First-principles data

unsupported ultrathin film of rutile-phase TiO2 (P42/mnm) consisting of 6 cation planes parallel to (100), 2×2 surface cell, 1 × (3 oxygen atoms replaced by 2 nitrogen atoms) on each face per 54 Å² cell / r²SCAN on r²SCAN+rVV10 geometries (remark: not checked against measurements; these methods wrongly put other TiO2 phases below rutile) / energy with respect to rutile-structured (P42/mnm) bulk and isolated gas-phase NH3 and H2O at 0 K: 662.7 meV per cation